Simulation summary

Task: estimate the r²SCAN ΔSCF on r²SCAN+rVV10 geometries result for a surface Hf atom (bonded to 6 O; 0.9 Å below the adsorbate-free surface's top heavy atom) beside reacted iPrOH (split into C3H7O (on Hf) and H (on O)) on clean m-HfO2(001) (surface coverage 0.95 nm⁻²) (remark: its lab check passed, but had no case like this; the surface is metastable, as it has a lower form; other products may be lower; less sure for a transition metal in a compound).
Answer: core-level Hf 4f7/2 binding-energy shift (relative to the substrate's own line) 0.09 eV, initial-state part of the Hf 4f7/2 shift (relative to the substrate's own line) -0.09 eV and final-state (screening) part of the Hf 4f7/2 shift (relative to the substrate's own line) 0.18 eV

Q: What does PBEsol ΔSCF on r²SCAN+rVV10 geometries give for a Hf atom (bonded to 4 N, and to N of the surface) of intact adsorbed Hf(NMe2)4 on clean, distorted cubic TaN(100) surface (surface coverage 0.65 nm⁻²) (remark: not checked against measurements; the thin slab distorts; the surface is metastable, as it has a lower form; the slab is probably too thin, so it may be 0.4 eV off; less sure for a transition metal in a compound)?
A: The core-level Hf 4f7/2 binding-energy shift (relative to Hf bonded to 4 N in gaseous Hf(NMe2)4, after adding the adsorbate-free surface's work function) is -0.80 eV.

Q: What does r²SCAN ΔSCF on r²SCAN+rVV10 geometries give for a Hf atom (bonded to 4 I, and to 3 N of the surface) of intact adsorbed HfI4 on TiN(111), with a full layer of NH in the places of the next N (coverage 1.08 per nm²) (remark: not checked against measurements; an idealized termination; less sure for a transition metal in a compound)?
A: The core-level Hf 4f7/2 binding-energy shift (relative to Hf bonded to 4 I in gaseous HfI4, after adding the adsorbate-free surface's work function) is -4.29 eV, the initial-state part of the Hf 4f7/2 shift (relative to Hf bonded to 4 I in gaseous HfI4, after adding the adsorbate-free surface's work function) is -2.47 eV and the final-state (screening) part of the Hf 4f7/2 shift (relative to Hf bonded to 4 I in gaseous HfI4, after adding the adsorbate-free surface's work function) is -1.82 eV.

Q: What does PBEsol ΔSCF on r²SCAN+rVV10 geometries give for a Hf atom (in a molecule with no bond to the surface; bonded to 12 C) of intact adsorbed HfCp2Me2 on amorphous Al2O3 with 7.2 OH per nm² (coverage 0.90 per nm²) (remark: not checked against measurements; one small patch, and a learned potential made the glass; the surface is metastable, as it has a lower form; less sure for a transition metal in a compound)?
A: The core-level Hf 4f7/2 binding-energy shift (relative to Hf bonded to 12 C in gaseous HfCp2Me2) is -0.70 eV.